First-principles data

According to PBEsol, Bi2Mg2Ca (P-3m1) has a CBM effective mass of 0.05 m₀.
At the TASK level, Zr3Se2S4 (P-1) ((001)-plane biaxial strain: +1%) (remark: doubtful) shows a CBM effective mass of 0.70 m₀.
According to PBE, TiHfSrBaO6 (Pmmm) (-0.75% [001] uniaxial strain) (remark: doubtful: the result may have an error that comes from the set-up or the analysis) has a CBM effective mass of 0.69 m₀.
At the GLLB-SC level, ordered Cd0.5Zn0.5Te (R3m) (+1% [11-20] uniaxial strain) shows a CBM effective mass of 0.08 m₀.
At the r2SCAN level, MgCdZn2O4 (Pmm2) (-3% biaxial strain in the (100) plane, other dimensions held) shows a CBM effective mass of 0.23 m₀.
At the PBEsol level, Al5BN6 (P3m1) (at p = 2.5 GPa) shows a CBM effective mass of 0.36 m₀.
According to PBEsol, a 2D slab of ZnMgSn6O8 (biaxial in-plane strain ε = +2%) has a CBM effective mass of 0.48 m₀.
At the PBEsol level, GeSi2O6 (C222) ((001)-plane biaxial strain: -0.5%) shows a CBM effective mass of 0.66 m₀.
At the PBE level, Sc2YLaO6 (R32) shows a CBM effective mass of 0.90 m₀.
According to RPBE+D4, luzonite-type Ga0.75Al0.25As has a CBM effective mass of 0.07 m₀.
At the PBEsol level, Be5HgTe6 (Cm) shows a CBM effective mass of 0.34 m₀.
According to PBEsol, InAgK2F6 (Fm-3m) has a CBM effective mass of 0.47 m₀.